DFT results

Crystal, System, Theory, Remark, Thermodynamic threshold (T = 0 K) [eV]
the gas-phase dissociative electron attachment e⁻ + SiBr(NMe2)2 → SiBr(NMe2)⁻ + NMe2, -, r2SCAN-D4//ωB97X-D3(BJ), not checked against measurements, 1.43
gas-phase dissociative electron attachment e⁻ + ZnH(OEt) → ZnH + OEt⁻, -, r2SCAN-D4//ωB97X-D3(BJ), not checked against measurements, 2.01
dissociative electron attachment to gas-phase SnCl3(OSiH3) yielding Cl⁻ and SnCl2(OSiH3), -, ωB97M-V//ωB97X-D3(BJ), not checked against measurements, 0.02
the gas-phase dissociative electron attachment e⁻ + SiI2 → SiI + I⁻, -, ωB97M-V//ωB97X-D3(BJ), not checked against measurements, -0.11
dissociative electron attachment to gas-phase CF2BrI yielding I⁻ and CF2Br, -, PBE0-D3(BJ)//ωB97X-D3(BJ), not checked against measurements, -0.98
gas-phase dissociative electron attachment e⁻ + Et2S2 → CH3CH2S⁻ + CH3CH2S, parent molecule: diethyl disulfide, r2SCAN-D4//ωB97X-D3(BJ), not checked against measurements, 0.89
gas-phase dissociative ionization e⁻ + Si(NMe2)(OMe) → Si(NMe2)⁺ + OCH3 + 2 e⁻, -, ωB97M-V//ωB97X-D3(BJ), not checked against measurements, 10.84
gas-phase dissociative ionization e⁻ + Si(allyl)H3 → SiH3 + allyl⁺ + 2 e⁻, -, r2SCAN-D4//ωB97X-D3(BJ), not checked against measurements, 10.97
gas-phase NH3⁺ formation via e⁻ + SiCl3(NH3) → SiCl3 + NH3⁺ + 2e⁻, -, r2SCAN-D4//ωB97X-D3(BJ), not checked against measurements, 10.28
gas-phase dissociative ionization e⁻ + Zr(OMe)4(OH2) → Zr(OMe)4⁺ + H2O + 2 e⁻, -, B2GP-PLYP-D3(BJ)//ωB97X-D3(BJ), not checked against measurements, 9.42
the gas-phase dissociative ionization e⁻ + ZnCl(dmae) → ZnCl + dmae⁺ (rearranged) + 2 e⁻, dmae: 2-dimethylaminoethoxo, ωB97M-V//ωB97X-D3(BJ), not checked against measurements, 9.07
the gas-phase ion-pair formation e⁻ + HfF4(CO) → HfF4⁻ + CO⁺ + e⁻, -, PBE0-D3(BJ)//ωB97X-D3(BJ), not checked against measurements, 13.86
gas-phase dissociative electron attachment e⁻ + AlCl2(dmae) → AlCl2⁻ + dmae, dmae: 2-dimethylaminoethoxo, PBE0-D3(BJ)//ωB97X-D3(BJ), not checked against measurements, 3.57
gas-phase ion-pair formation e⁻ + tmeda → CH3NCH2CH2N(CH3)2⁺ (rearranged) + CH3⁻ + e⁻, parent molecule: tetramethylethylenediamine, B2GP-PLYP-D3(BJ)//ωB97X-D3(BJ), not checked against measurements, 8.02
ionizing collision of an electron with a free SiHI molecule producing SiH + I⁺ + 2e, -, ωB97M-V//ωB97X-D3(BJ), not checked against measurements, 13.31
gas-phase ion-pair dissociation e⁻ + TiHF3 → TiHF2⁺ + F⁻ + e⁻, -, CCSD(T)//ωB97X-D3(BJ), not checked against measurements, 11.64